Ba2AuSbS4 (#47) | DFT (r2SCAN) | ΔHf: -1.10 eV atom⁻¹
luzonite Al0.25Ga0.75As | PET-MAD-S 1.6 (machine-learned potential) | ΔHf: -0.48 eV atom⁻¹
SrPd2Ge2 (#139) | DFT (r2SCAN) | ΔHf: -0.74 eV atom⁻¹
PbMnI4 (#166) | DFT (LDA) | ΔHf: -0.83 eV atom⁻¹
GeSi2O6 (#5) | DFT-PBEsol | ΔHf: -2.48 eV atom⁻¹
CuMnSb (I-4m2) | WC (remark: doubtful: it includes the strain energy of another functional's geometry) | ΔHf: 0.20 eV atom⁻¹
Ta3Ge5 (#123) | DFT (LDA) (remark: doubtful: it includes the strain energy of another functional's geometry) | ΔHf: 0.19 eV atom⁻¹
ordered BaHg0.5Zn0.5O2 (#123) | optB88-vdW (remark: doubtful: it includes the strain energy of another functional's geometry) | ΔHf: -2.20 eV atom⁻¹
Hf2ZrO6 (#164) | MACE-MPA-0 (machine-learned potential) | ΔHf: -3.59 eV atom⁻¹
Bi3GaO6 (#146) | MACE-MPA-0+D3(BJ) (machine-learned potential) | ΔHf: -1.53 eV atom⁻¹
La2RuAlO6 (Fm-3m) | DFT (LDA) | ΔHf: -3.02 eV atom⁻¹
MnFeGa2 (P4/mmm) | DFT-PBE (remark: doubtful: it includes the strain energy of another functional's geometry) | ΔHf: -0.07 eV atom⁻¹
Sr2InNbO6 (P4/mmm) | DFT (LDA) (remark: doubtful: it includes the strain energy of another functional's geometry) | ΔHf: -2.96 eV atom⁻¹
Pb2ZrSnO6 (#99) | optB88-vdW (remark: doubtful: it includes the strain energy of another functional's geometry) | ΔHf: -2.17 eV atom⁻¹
Sr2ZrTiO6 (P4/mmm) | DFT (r2SCAN) | ΔHf: -3.49 eV atom⁻¹
LaBiAl2O6 (#155) | revPBE (remark: doubtful: it includes the strain energy of another functional's geometry) | ΔHf: -2.47 eV atom⁻¹
Ni7Al2Si2 (P-6m2) | DFT (r2SCAN) (remark: doubtful: it includes the strain energy of another functional's geometry) | ΔHf: -0.47 eV atom⁻¹
ordered AlTe0.25Se0.25S0.5 (#156) | PBE+D3(BJ) | ΔHf: -0.64 eV atom⁻¹
antiperovskite Sc3BPb | DFT-PBEsol | ΔHf: -0.55 eV atom⁻¹
Ag4CuNiIn2 (#25) | WC (remark: doubtful: it includes the strain energy of another functional's geometry) | ΔHf: 0.02 eV atom⁻¹
TaNb2C3 (P-3m1) | DFT-PBE | ΔHf: -0.65 eV atom⁻¹
KSc2AgS4 (#10) | PET-MAD-S 1.6 (machine-learned potential) | ΔHf: -1.71 eV atom⁻¹
VNbC2 (#187) | MACE-MPA-0 (machine-learned potential) | ΔHf: -0.28 eV atom⁻¹
Mo3O (#163) | DFT-PBEsol | ΔHf: -0.33 eV atom⁻¹